First-principles data

compound & space group & case & functional & remark & result \\
\hline
Ta2RhPd & P4/mmm & - & GGA-PBEsol & - & density of states within about 0.2 eV of the Fermi level 0.777 states/eV per atom; mean Fermi velocity 4.899 10⁵ m/s; shear modulus (Hill average) 91.55 GPa; Young's modulus (Hill average) 244.0 GPa; elastic constant C11 418.3 GPa; elastic constant C12 126.9 GPa \\
cubic Ru2TaMg & Fm-3m & - & BEEF-vdW & - & density of states within about 0.2 eV of the Fermi level 0.771 states/eV per atom; mean Fermi velocity 3.965 10⁵ m/s \\
tetragonal NiMoTiHf & P4mm & on the lattice of HfTiMoPd & r²SCAN & - & density of states within about 0.2 eV of the Fermi level 0.835 states/eV per atom; mean Fermi velocity 3.430 10⁵ m/s; Drude plasma energy (mean over directions) 4.444 eV; Drude plasma energy (in the basal plane) 4.712 eV; Drude plasma energy (along c) 3.852 eV; resistivity times mean free path, ρλ (mean over directions) 10.51 10⁻¹⁶ Ω m² \\
Hf2Nb3N4 & P-3m1 & - & LDA & - & density of states within about 0.2 eV of the Fermi level 0.352 states/eV per atom \\
orthorhombic Al7Ru & Cmmm & - & BEEF-vdW & - & density of states within about 0.2 eV of the Fermi level 0.483 states/eV per atom \\
hexagonal Zn4AgIrSi2 & P-6m2 & - & LDA & - & density of states within about 0.2 eV of the Fermi level 0.293 states/eV per atom \\
tetragonal ZnAgCaSi2 & I-4m2 & +1.5% biaxial strain in the (001) plane & WC & - & density of states within about 0.2 eV of the Fermi level 0.219 states/eV per atom \\
monoclinic Ga3BNAs3 & Cm & - & GGA-PBEsol & - & density of states within about 0.2 eV of the Fermi level 0.108 states/eV per atom; shear modulus (Hill average) 45.52 GPa; Young's modulus (Hill average) 115.8 GPa; Poisson's ratio (Hill average) 0.272; longitudinal speed of sound in a polycrystal 5.157 km/s; transverse speed of sound in a polycrystal 2.887 km/s \\
tetragonal PtV8 & I4/mmm & - & AM05 & - & density of states within about 0.2 eV of the Fermi level 1.033 states/eV per atom \\
tetragonal Ga2Fe2YC & P4/mmm & +3% biaxial strain in the (001) plane & SOGGA & - & density of states within about 0.2 eV of the Fermi level 0.837 states/eV per atom; energy relative to the unstrained cell 28.68 meV/atom; mean in-plane stress, positive in tension 10.83 GPa \\
orthorhombic Ni4PtMn & Cmmm & - & HSE12s & - & density of states within about 0.2 eV of the Fermi level 0.235 states/eV per atom; spin polarisation near the Fermi level -27.38 %; largest spin moment on one atom 4.459 μB \\
AlB2-type NbB2 & P6/mmm & +1.2% shear strain between [11-20] and [0001] & MS-B86bl & - & density of states within about 0.2 eV of the Fermi level 0.337 states/eV per atom; mean Fermi velocity 8.382 10⁵ m/s; energy relative to the unstrained cell 0.983 meV/atom; shear stress 2.806 GPa \\
orthorhombic YSrBa2 & Pmmm & - & GGA-PBEsol & - & density of states within about 0.2 eV of the Fermi level 1.128 states/eV per atom; mean Fermi velocity 2.626 10⁵ m/s; shear modulus (Hill average) 10.23 GPa; Young's modulus (Hill average) 25.14 GPa; Drude plasma energy (mean over directions) 2.470 eV; resistivity times mean free path, ρλ (mean over directions) 29.31 10⁻¹⁶ Ω m² \\
orthorhombic Mn2PtFe3 & Cmmm & - & GGA-PBEsol & doubtful & density of states within about 0.2 eV of the Fermi level 1.169 states/eV per atom; spin polarisation near the Fermi level -10.81 %; shear modulus (Hill average) 142.8 GPa; Young's modulus (Hill average) 338.4 GPa; largest spin moment on one atom 1.989 μB; Poisson's ratio (Hill average) 0.185 \\
tetragonal ordered Cs0.5K0.5InPb & P4mm & - & LDA & doubtful & density of states within about 0.2 eV of the Fermi level 0.172 states/eV per atom \\
rhombohedral Ru2Mo3Cr & R-3m & +1.2% biaxial strain in the (11-20) plane & r2SCAN+SOC & - & density of states within about 0.2 eV of the Fermi level 0.648 states/eV per atom; energy relative to the unstrained cell 5.905 meV/atom; mean in-plane stress, positive in tension 5.266 GPa \\